[HSE06] α-Al2O3 [R-3c, #167], zinc–lanthanum complex (Zn_Al–La_Al), charge 0, spin 1/2, about C1 symmetry: N↑ − N↓ summed over all Al atoms = -0.01 electrons, N↑ − N↓ summed over all La atoms = 0.03 electrons, N↑ − N↓ summed over all O atoms = 0.99 electrons, N↑ − N↓ summed over all Zn atoms = 0.00 electrons